At the PBEsol level, one Pd adatom on the clean monoclinic HfO2(-111) surface (adsorbed without reacting with the surface) (remark: the same calculation in r2SCAN+rVV10 missed its lab check) shows an energy required to remove the adatom from the surface to vacuum as a free atom of 2.31 eV.
According to PBEsol, a single Cu adatom on Si(100)-(2×1), with one Cl on each dimer atom (unreacted with the surface) (remark: the same calculation in r2SCAN+rVV10 missed its lab check; an atom lies within the surface) has an energy required to remove the adatom from the surface to vacuum as a free atom of 2.50 eV.